Calculated properties

Compound & Space group & System & Functional & Substitution energy [eV] \\
\hline
BaCa$_{2}$MgSe$_{4}$ & #63 & selenium-site iodine (next to 4 Ca), 1 out of 16 & PET-MAD-S 1.6 (machine-learned potential) & 0.44 \\